Simulation summary

formula & system & theory & remark & log10 k$_{des}$ (s⁻¹) at 200 °C & log10 k$_{des}$ (s⁻¹) at 300 °C & log10 k$_{des}$ (s⁻¹) at 400 °C \\
\hline
cyclo[CH2CH2CH2CHCH] adsorbed on Si/Ti-terminated C54-TiSi2(131) (axes a < b < c) & - & detailed balance with unit sticking on optB88-vdW//rev-vdW-DF2 & the same calculation in rev-vdW-DF2 missed its lab check on binding energies & 5.3 & 7.5 & 9.1 \\
Al(Me-amd)I2 adsorbed on Al/Sc-terminated Al3Sc(111) & Me-amd: N,N'-dimethylacetamidinate & detailed balance with unit sticking on r²SCAN+rVV10//rev-vdW-DF2 & the same calculation in rev-vdW-DF2 missed its lab check on binding energies; an adsorbate has partly split; some starts fell apart, so it may be short-lived & -1.9 & 1.8 & 4.3 \\
Si-terminated PtSi(011) with adsorbed cyclo[CH$_{2}$CH$_{2}$CH$_{2}$CH$_{2}$CH$_{2}$CH$_{2}$CHCH] (axes b < a < c) & - & detailed balance with unit sticking on rev-vdW-DF2 & this method missed its lab check on binding energies & -0.7 & 2.6 & 4.9 \\
Al(CH$_{3}$)F$_{2}$ adsorbed on NiAl(110) exposing both Al and Ni atoms & - & detailed balance with unit sticking on rev-vdW-DF2 & this method missed its lab check on binding energies & -0.3 & 2.8 & 4.9 \\
AlH2(dmap) adsorbed on Al-terminated θ-CuAl2(001) & dmap: 1-dimethylamino-2-propoxide & detailed balance with unit sticking on RPBE//rev-vdW-DF2 & the same calculation in rev-vdW-DF2 missed its lab check on binding energies & 7.3 & 9.3 & 10.7 \\
NHNH adsorbed on Ru(0001) & - & detailed balance with unit sticking on optB88-vdW//rev-vdW-DF2 & the same calculation in rev-vdW-DF2 missed its lab check on binding energies & -8.4 & -4.0 & -0.8 \\
HN(CH$_{3}$)$_{2}$ adsorbed on the Ir (111) facet & - & detailed balance with unit sticking on r²SCAN+rVV10//rev-vdW-DF2 & the same calculation in rev-vdW-DF2 missed its lab check on binding energies & -0.8 & 2.3 & 4.5 \\
CH$_{3}$ adsorbed on the Mo (321) facet & - & detailed balance with unit sticking on r²SCAN+rVV10//rev-vdW-DF2 & the same calculation in rev-vdW-DF2 missed its lab check on binding energies & -13.0 & -8.0 & -4.4 \\
SiHF3 adsorbed on Si-terminated IrSi(011) (axes b < a < c) & - & detailed balance with unit sticking on optB88-vdW//rev-vdW-DF2 & the same calculation in rev-vdW-DF2 missed its lab check on binding energies & 12.3 & 12.7 & 12.9 \\
AlCpI2 adsorbed on Al/Co-terminated CoAl(110) & - & detailed balance with unit sticking on optB88-vdW//rev-vdW-DF2 & the same calculation in rev-vdW-DF2 missed its lab check on binding energies; a bond is so stretched that an adsorbate may be little more than its pieces; close to its periodic image, so may depend on the cell's size & -22.0 & -14.7 & -9.7 \\
SiHF3 adsorbed on Rh(211) & - & detailed balance with unit sticking on r²SCAN+rVV10//rev-vdW-DF2 & the same calculation in rev-vdW-DF2 missed its lab check on binding energies; some starts fell apart, so it may be short-lived; the slab's lower magnetic state isn't used & 11.7 & 12.1 & 12.5 \\
SiH$_{3}$OH adsorbed on the W (110) facet & - & detailed balance with unit sticking on optB88-vdW//rev-vdW-DF2 & the same calculation in rev-vdW-DF2 missed its lab check on binding energies; some starts fell apart, so it may be short-lived & -10.3 & -5.5 & -2.1 \\
HN(CH$_{3}$)$_{2}$(ads) on TiSi(210) (Si-term., b < c < a) & - & detailed balance with unit sticking on rev-vdW-DF2 & this method missed its lab check on binding energies & 3.0 & 5.3 & 7.0 \\
AlH(CH3)I adsorbed on Al-terminated Al3Ti(110) & - & detailed balance with unit sticking on optB88-vdW//rev-vdW-DF2 & the same calculation in rev-vdW-DF2 missed its lab check on binding energies & -2.0 & 1.3 & 3.7 \\
Mo$_{2}$N(001) slab (β phase, Mo/N termination) with CH$_{2}$NH adsorbed & - & detailed balance with unit sticking on optB88-vdW//rev-vdW-DF2 & the same calculation in rev-vdW-DF2 missed its lab check on binding energies & -8.0 & -3.5 & -0.4 \\
cyclo[CH$_{2}$CH$_{2}$CH$_{2}$CH$_{2}$CH$_{2}$] surface species on nickel (111) & - & detailed balance with unit sticking on r²SCAN+rVV10//rev-vdW-DF2 & the same calculation in rev-vdW-DF2 missed its lab check on binding energies & 9.1 & 10.2 & 11.0 \\
WOCl surface species on an WSi$_{2}$(112) slab (tetragonal, Si-terminated) & - & detailed balance with unit sticking on r²SCAN+rVV10//rev-vdW-DF2 & the same calculation in rev-vdW-DF2 missed its lab check on binding energies & -47.3 & -35.8 & -27.8 \\
CH3N(CH3)CH2C(CH3)O adsorbed on Si-terminated NiSi2(111) & - & detailed balance with unit sticking on optB88-vdW//rev-vdW-DF2 & the same calculation in rev-vdW-DF2 missed its lab check on binding energies & 0.3 & 3.8 & 6.2 \\
NO surface species on an MoSi$_{2}$(112) slab (tetragonal, Si-terminated) & - & detailed balance with unit sticking on rev-vdW-DF2 & this method missed its lab check on binding energies; the surface itself rearranges & -9.2 & -4.6 & -1.4 \\
NbI$_{5}$ surface species on a NbSi$_{2}$(10$\bar{1}$2) slab with silicon termination & - & detailed balance with unit sticking on r²SCAN+rVV10//rev-vdW-DF2 & the same calculation in rev-vdW-DF2 missed its lab check on binding energies; some starts fell apart, so it may be short-lived & -19.5 & -13.0 & -8.4 \\
Al(N(CH3)2)2F adsorbed on Al-terminated RuAl(100) & - & detailed balance with unit sticking on rev-vdW-DF2 & this method missed its lab check on binding energies & -15.4 & -9.2 & -4.8 \\
AlF surface species on an Al$_{3}$Ta(110) slab with aluminum termination & - & detailed balance with unit sticking on optB88-vdW//rev-vdW-DF2 & the same calculation in rev-vdW-DF2 missed its lab check on binding energies & 3.2 & 5.3 & 6.7 \\
SiH$_{2}$Br$_{2}$(ads) on HfSi(210) (Si-term., b < c < a) & - & detailed balance with unit sticking on RPBE//rev-vdW-DF2 & the same calculation in rev-vdW-DF2 missed its lab check on binding energies; some starts fell apart, so it may be short-lived & 8.0 & 9.5 & 10.5 \\
AlH$_{2}$(Me-amd) on Al/Ir-terminated IrAl(110) & Me-amd: N,N'-dimethylacetamidinate & detailed balance with unit sticking on r²SCAN+rVV10//rev-vdW-DF2 & the same calculation in rev-vdW-DF2 missed its lab check on binding energies; a bond is so stretched that an adsorbate may be little more than its pieces & -29.8 & -21.6 & -15.8 \\